Calculated properties

* formation of the FeOBr⁺/Br⁻ ion pair in electron collisions with free FeOBr$_2$ molecules: PBE0-D3(BJ)//ωB97X-D3(BJ) (remark: not checked against measurements) thermochemical threshold at 0 K 8.66 eV
* the gas-phase dissociative electron attachment e⁻ + InH2F → InHF + H⁻: B2GP-PLYP-D3(BJ)//ωB97X-D3(BJ) (remark: not checked against measurements) thermochemical threshold at 0 K 2.32 eV
* the gas-phase dissociative electron attachment e⁻ + CoCl2Br → CoCl2⁻ + Br: r2SCAN-D4//ωB97X-D3(BJ) (remark: not checked against measurements) thermochemical threshold at 0 K -0.49 eV
* gas-phase dissociative electron attachment e⁻ + InMe(OEt) → In(OEt)⁻ + CH3: PBE0-D3(BJ)//ωB97X-D3(BJ) (remark: not checked against measurements) thermochemical threshold at 0 K 0.42 eV